With r2SCAN+rVV10, we obtain for Rb2Se4Te (C2/m) a crystallographic density Dx of 4.55 g cm⁻³ and a cohesive energy of the solid of 2.88 eV per atom.
Calculations on GeTi2Zr (P42/n) with r2SCAN yield a crystallographic density Dx of 5.82 g cm⁻³, a ΔE vs. competing phases of 117 meV per atom, a cohesive energy of the solid of 5.24 eV per atom and a density of states at the Fermi energy of 0.57 per eV per atom.
With a calculation of effective masses (r2SCAN on HSE06's structure, without spin-orbit coupling), we obtain for BaBe2O4Zn (P-62c) a conduction-band density of states effective mass of 0.60 mₑ, a valence-band DOS effective mass of 2.29 mₑ, an avg. mh* of 1.53 mₑ, a minimum energy separation to the next conduction band for states near the CBM of 0.25 eV, a m*e along the lightest axis of 0.49 mₑ and an electron effective mass in the heaviest direction of 1.01 mₑ.
Calculations on MgS2Zn (P-4m2) with r2SCAN yield an enthalpy of formation of -1.30 eV per atom.
Calculations on Bi2Ca4O9 (P-3c1) with HSE06 yield an average volume per atom of 14.4 Å³/atom.
Calculations on FeTi63 (Fmm2) with r2SCAN yield a bulk modulus K of 116 GPa.
With r2SCAN, we obtain for a (001)-oriented La5Pd2Sb surface (I4/mcm) (remark: on the Sb side of (001), S next to La, H to La and Pd) an energy of dissociatively adsorbed H2S with adjacent fragments, using the r²SCAN functional of -2.38 eV.
Calculations on SrAl(HAsO4)(AsO4)·2H2O (P21) with r2SCAN+rVV10 yield a magnetization M of 0.00 μ_B/atom.
Calculations on Ag4Ga3HgO32S8 (C2/m) with r2SCANh yield an average volume per atom of 12.7 Å³/atom.
Calculations on Mg2O3V (P-3m1) with r2SCAN yield a crystallographic density Dx of 4.32 g cm⁻³, a ΔE vs. competing phases of 12 meV per atom and a cohesive energy of the solid of 5.49 eV per atom.
Calculations on BiGe3Te6 (P-1) with r2SCAN+rVV10 yield an average volume per atom of 32.8 Å³/atom.
Calculations on Mg3S4Zn (P-43m) with r2SCAN+rVV10 yield a theoretical bandgap of 3.56 eV.
With r2SCAN+rVV10, we obtain for K3Au3I8 (C2/c) a bulk modulus K of 16 GPa.
With r2SCAN+U+rVV10, we obtain for Al2MnO4 spinel a magnetization M of 0.00 μ_B/atom.
With r2SCAN, we obtain for Ru2Y5 (C2/c) a crystallographic density Dx of 5.88 g cm⁻³, a ΔE vs. competing phases of -6 meV per atom, a cohesive energy of the solid of 5.06 eV per atom and a density of states at the Fermi energy of 0.77 per eV per atom.
Calculations on Mg5N8Ta3 (C2/m) with r2SCAN yield an enthalpy of formation of -1.30 eV per atom.
With r2SCAN+U, we obtain for a (0001)-oriented As2BaNi2O8 surface (R-3) a surface formation energy of 0.60 J m-2.
Calculations on an Al atom occupying a Ti lattice site in cation-ordered orthorhombic N2TiZn with r2SCAN, against HSE06's band edges yield a donor ionisation energy (EC − ED) of 3.16 eV, an energy separation between the deepest defect level and the nearest band edge of 0.38 eV and an aluminum acceptor ionization energy of 0.38 eV.
With r2SCAN, we obtain for a (10-11)-oriented AuIn3Pd5 surface (P63/mcm) a surface formation energy of 1.27 J m-2.
With r2SCAN, we obtain for a (10-10)-oriented OSn3Ti5 surface (P63/mcm) (slab: large) a F adsorption energy (r2SCAN) of -2.391 eV.
With PBEsol, we obtain for a (310)-oriented Cu2OTi3 surface (P4132) a surface formation energy of 2.18 J m-2.
With r2SCAN+rVV10, we obtain for CuGa2AsTe2 (Cm) a crystallographic density Dx of 5.79 g cm⁻³, a ΔE vs. competing phases of 37 meV per atom and a cohesive energy of the solid of 3.37 eV per atom.
With r2SCAN+D4, we obtain for Zr5Se8 (Cm) a crystallographic density Dx of 5.83 g cm⁻³, a ΔE vs. competing phases of 79 meV per atom and a density of states at the Fermi energy of 0.45 per eV per atom.
Calculations on a (11-20)-oriented AlO3Y surface (P63cm) with r2SCAN yield a VBM depth below vacuum of 5.75 eV.